First-principles data

UCu4Al8 (space group I4/mmm), neutral U-on-Cu antisite, 26-atom cell by DFT (PBEsol) -> mean outward relaxation of the nearest neighbours around the defect 0.114 Å, maximum change in position of a host atom 0.737 Å